Calculated properties

## tetragonal Ac2Cd3Al5 (space group P-4m2, tetragonal), spin-orbit: if heavy
the bands' velocities (r²SCAN, with PBEsol's spin-orbit correction) results
plasma energy in r2SCAN: 3.60 eV

## Cu4Te5Se (space group Pmmn)
r²SCAN results
plasma energy in r2SCAN: 3.16 eV
resistivity at 300 K of a square wire 8 nm wide in r2SCAN: 66.7 μΩ cm
phonon-limited resistivity at 77 K by Ziman's formula in r2SCAN: 17.50 μΩ cm
Drude lifetime of the electrons at 300 K in r2SCAN: 6.2 fs
rise of the phonon-limited resistivity with temperature at 300 K in r2SCAN: 0.342 % per K
ratio of the highest to the lowest resistivity by direction in r2SCAN: 2.30

## hexagonal Ti4B2C2O (space group P6_3/mmc, hexagonal)
r²SCAN results
plasma energy in r2SCAN: 2.70 eV
resistivity at 300 K of a square wire 8 nm wide in r2SCAN: 56.9 μΩ cm
phonon-limited resistivity at 77 K by Ziman's formula: 1.45 μΩ cm
Drude lifetime of the electrons at 300 K in r2SCAN: 20.8 fs
rise of the phonon-limited resistivity with temperature at 300 K in r2SCAN: 0.487 % per K
ratio of the highest to the lowest resistivity by direction in r2SCAN: 1.72

## tetragonal SmNi2P2 (space group I4/mmm, tetragonal)
r²SCAN results
plasma energy in r2SCAN: 4.46 eV
resistivity at 300 K of a square wire 8 nm wide in r2SCAN: 25.4 μΩ cm
phonon-limited resistivity at 77 K by Ziman's formula in r2SCAN: 2.42 μΩ cm
Drude lifetime of the electrons at 300 K in r2SCAN: 14.2 fs
rise of the phonon-limited resistivity with temperature at 300 K in r2SCAN: 0.376 % per K
ratio of the highest to the lowest resistivity by direction in r2SCAN: 1.65

## tetragonal TaNb2Ga2 (space group P4/mbm, tetragonal), spin-orbit: if heavy
the bands' velocities (r²SCAN, with PBEsol's spin-orbit correction) results
plasma energy in r2SCAN: 3.63 eV

## rhombohedral Sc8ZrN6 (space group R-3, rhombohedral)
r²SCAN results
plasma energy in r2SCAN: 3.22 eV
resistivity at 300 K of a square wire 8 nm wide in r2SCAN: 31.7 μΩ cm
phonon-limited resistivity at 77 K by Ziman's formula in r2SCAN: 1.19 μΩ cm
Drude lifetime of the electrons at 300 K in r2SCAN: 19.5 fs
rise of the phonon-limited resistivity with temperature at 300 K in r2SCAN: 0.473 % per K
ratio of the highest to the lowest resistivity by direction in r2SCAN: 5.85

## orthorhombic HfTiN (space group Cmmm, orthorhombic)
the bands' velocities (r²SCAN, with PBEsol's spin-orbit correction) results
plasma energy in r2SCAN: 3.72 eV

## LiC6 (space group P63/mmc)
r²SCAN results
plasma energy in r2SCAN: 5.91 eV
resistivity at 300 K of a square wire 8 nm wide in r2SCAN: 11.4 μΩ cm
phonon-limited resistivity at 77 K by Ziman's formula in r2SCAN: 0.26 μΩ cm
Drude lifetime of the electrons at 300 K in r2SCAN: 36.1 fs
rise of the phonon-limited resistivity with temperature at 300 K in r2SCAN: 0.635 % per K
ratio of the highest to the lowest resistivity by direction in r2SCAN: 7.94
expt.: LiC6 (P6/mmm): plasma energy 5.5 eV (in the basal plane, optical reflectance)